the reaction HCHO* → HCO* + H* on Ir(111) precovered with 2.9 CH2CHCH2 per nm², 1.03 nm² cell
functional: r2SCAN+rVV10//rev-vdW-DF2
remark: not checked against measurements
reaction energy (each species adsorbed separately): -0.75 eV

O_i in a-In-Ga-O (In:Ga = 1:5), charge -2, as an oxide ion, with O bonded to Ga at 1.85 Å, In at 2.10 Å, In at 2.11 Å
functional: r²SCAN
remark: a learned potential made the glass
highest harmonic wavenumber of the defect's atoms, with the host held: 650 cm-1
Bader charge of that O: -1.30 e

gas-phase dissociative ionization e⁻ + LaH(OiPr)2 → LaH(OiPr) + OiPr⁺ (rearranged) + 2 e⁻
functional: ωB97M-V//ωB97X-D3(BJ)
remark: not checked against measurements
thermochemical threshold energy at 0 K: 10.48 eV

substitutional nitrogen impurity (N_O) in amorphous In-Ga-Zn-O of composition In:Ga:Zn = 2:2:1, site: O, original bonds: O–Ga 1.85 Å, O–Ga 1.86 Å, O–In 2.25 Å
functional: DD-PBE0
remark: a learned potential made the glass; not checked against measurements, and a related check on crystals missed; one site in one model; includes a lasting rearrangement of the glass
transition level below conduction band (+1/-1): 1.00 eV
transition level above valence band (+1/-1): 2.42 eV

aqueous conversion of [Ti(C3H5O3)(OH)(H2O)3]²⁺ (distorted octahedral, singlet, ligand bound by 1 alcohol O and 1 carboxyl O, protonated at carboxyl O) to [Ti(C3H5O3)(OH)(H2O)4]²⁺ (octahedral, singlet, ligand bound by 1 alcohol O, protonated at carboxyl O), balanced by liquid water; ligand, in any protonation state: L-lactate
functional: PBE0-D3(BJ)/SMD//B3LYP-D4 with no outer waters
remark: not checked against measurements
standard Gibbs energy change at 25 °C: 5.7 kJ/mol

aqueous-phase [Co(C₇H₆N₂)(OH)(H₂O)₃]+, trigonal bipyramidal, quartet, ligand bound by 1 ring N, protonated at ring N; ligand, in any protonation state: benzimidazole
functional: ωB97M-V/SMD//B3LYP-D4 with no outer waters
Wiberg bond order from Co to the ligand's ring N: 0.25
Wiberg bond order from Co to hydroxide: 0.40
lowest Wiberg bond order from Co to water: 0.11
highest Wiberg bond order from Co to water: 0.17

clean Pt(111), ordered monolayer of the thiol C6H5F9S (R-SH → RS* + ½ H2, R = 1H,1H,2H,2H-perfluorohexyl), areal density 3 nm⁻², 1-molecule supercell
functional: BEEF-vdW on rev-vdW-DF2 geometries
remark: this kind of calculation missed its lab check; such changes were mostly too negative
change in work function on coating: -0.77 eV

Ti_1 on Mo(211)
functional: r2SCAN+rVV10
remark: this method missed its lab check on barriers; the slab's magnetism may be an artefact
hopping diffusion barrier in the easiest direction: 0.401 eV
hopping diffusion barrier in the second easiest direction: 2.069 eV